DFT results

Formula	Case	Functional	Remark	Result
Rh(CH2CHCCH2)/Rh(111) adsorption system	-	r²SCAN+rVV10//rev-vdW-DF2	the same calculation in rev-vdW-DF2 missed its lab check; the slab's lower magnetic state isn't used	formation energy (against Rh(s), CH4(g) and H2(g)) 4.56 eV
gas-phase dissociation AlMe(OH)⁺ → Al(OH) + CH3⁺	-	ωB97M-V//ωB97X-D3(BJ)	not checked against measurements	dissociation energy at 0 K 4.55 eV
monoclinic zirconium dioxide	point defect F(i), charge -1, atom: F with 3 Zr at 2.18 to 2.44 Å and 6 O at 2.28 to 2.62 Å, part of the defect	HSE06 ΔSCF on r²SCAN geometries	such values missed their lab check, which had only other elements	core-level F 1s binding-energy shift (relative to F on O's site at charge +1) -2.03 eV
Ruddlesden-Popper phase Sr2TiO4	(001)-oriented single-domain I4/mmm film, misfit strain u_m = -2%, parent RP axes ordered a ≤ b, 0 K, fixed-strain boundary conditions	PBEsol	the same calculation in r2SCAN+rVV10 missed its lab check	permittivity between fields of ±1 MV/cm (normal to the film) 23.2; polarization induced by 1 MV/cm (normal to the film) 1.96 μC/cm²; energy density stored at 1 MV/cm (normal to the film) 0.98 J/cm³
amorphous indium gallium zinc oxide with an atomic ratio of In:Ga:Zn = 1:1:4	O atom (bonded to 2 In and 2 Zn; 3.07 Å from the defect) at an O vacancy holding two H (charge +2; as one H on metal and a hydroxyl; the missing O was bonded to 2 Ga and 1 Zn; nearest metals Ga at 1.8 Å, Zn at 1.9 Å, Ga at 2.0 Å, Ga at 3.2 Å and Ga at 3.4 Å)	HSE06 on r²SCAN geometries	such values missed their lab check; a learned potential made the glass	quadrupole coupling C_Q of ¹⁷O 3.12 MHz
wurtzite Al0.67Sc0.33N with O on 12.5% of the anion sites and compensating vacancies on 4.17% of the cation sites	stress-free, one quasi-random Al30Sc16N42O6 cell, uniform polarization reversal through the layered hexagonal structure	r²SCAN+rVV10	not checked against measurements	switching barrier 96.2 meV per formula unit; energy of the reversed state relative to the start, with the dopants left in place 21.6 meV per formula unit
gas-phase reaction SnH3(NEt2) → SnH4 + EtN=CHMe	-	r²SCAN-D4//PBE0-D3(BJ)	not checked against measurements	activation enthalpy at 298 K (one step) 226.5 kJ/mol
α-cristobalite SiO2(101) surface with 4.9 single silanol groups per nm²	band of the antisymmetric deformation of CH3 bonded to In (4 modes per cell) at the reacting site after the step O-H* + InMe3 → O-InMe2* + CH4, 1.6 nm² surface cell	r²SCAN+rVV10	such values missed their lab check in r2SCAN+rVV10; the product may have lower forms	harmonic wavenumber of the band's lowest mode 1437 cm-1; harmonic wavenumber of the band's highest mode 1446 cm-1
Ti at the Σ11 (113)[1-10] symmetric tilt grain boundary of fcc Ir	1 solute atom per 0.86 nm²	r²SCAN	this method missed its lab check	segregation energy from a substitutional site in bulk Ir (negative if bound) (most stable site) 0.00 eV
interstitial O in amorphous In-Ga-Zn oxide (In:Ga:Zn = 5:1:3)	at a site where it rests at charge 0 as a peroxide ion, with O bonded to Ga at 1.92 Å, In at 2.46 Å, In at 2.61 Å, and O bonded to Zn at 2.11 Å, In at 2.15 Å	HISS	a learned potential made the glass; not checked against measurements, and a related check on crystals missed; a single hole may be bound too weakly; one site in one model	transition level below conduction band (0/-1) 1.08 eV; transition level below conduction band (-1/-2) 1.24 eV; transition level above valence band (0/-1) 1.88 eV; transition level above valence band (-1/-2) 1.72 eV
decomposition of the OH adsorbate to H and O adatoms on molybdenum (110)	-	harmonic transition-state theory on r²SCAN+rVV10//rev-vdW-DF2	the same calculation in rev-vdW-DF2 missed its lab check on barriers	log10 of the forward rate constant in s⁻¹ (200 °C) 7.6; log10 of the forward rate constant in s⁻¹ (300 °C) 8.6; log10 of the forward rate constant in s⁻¹ (400 °C) 9.3; log10 of the backward rate constant in s⁻¹ (300 °C, per site at unit coverages) -2.4
otherwise H-covered Si(001)-2×1	band of the bend of SiH bonded to Ge and two Si (2 modes per cell) at the reacting site after the step SiH4(g) → SiH3* + H* (at the two atoms of one dimer (bare Si and bare Ge)), 2.4 nm² cell	r²SCAN+rVV10	the product may have lower forms	harmonic wavenumber of the band's lowest mode 615 cm-1; harmonic wavenumber of the band's highest mode 626 cm-1
an O vacancy in amorphous InGaZnO4	mean over sites	HSE06	a learned potential made the glass; not checked against measurements	lowest single-hop barrier (charge +2, the vacancy moves) 0.65 eV
the gas-phase reaction Hf(nPr)(NMe2)3 → HfH(NMe2)3 + propene	-	ωB97M-V//PBE0-D3(BJ)	not checked against measurements	reaction enthalpy at 298 K 106.6 kJ/mol; Gibbs energy of reaction at 298 K and 1 bar 56 kJ/mol; Gibbs energy of reaction at 500 K and 1 bar 20 kJ/mol; Gibbs energy of reaction at 700 K and 1 bar -16 kJ/mol
wurtzite GaN(0001) capacitor with shorted WSi2(110) electrodes	8 cation planes thick, tetragonal WSi2 strained to fit the film, abrupt single-domain model, at the interface that the polarization points away from	r²SCAN+rVV10	not checked against measurements; the electrode is strained by up to 6.1%; an electrode reconstructed	areal density of contacts from the film's N to the electrode's Si 6.3 per nm²; shortest length of contacts from the film's N to the electrode's Si 1.78 Å; mean length of contacts from the film's N to the electrode's Si 1.81 Å; areal density of contacts from the film's N to the electrode's W 5.1 per nm²; shortest length of contacts from the film's N to the electrode's W 2.29 Å; mean length of contacts from the film's N to the electrode's W 2.30 Å
perovskite BaZrO3	(111) film at 0% biaxial strain, space group C2/m, pseudocubic axes a ≤ b ≤ c	PBEsol on r²SCAN+rVV10 geometries	this method missed its lab check; its symmetry isn't settled	optical permittivity along a 4.93; optical permittivity along b 4.93; optical permittivity along c 4.94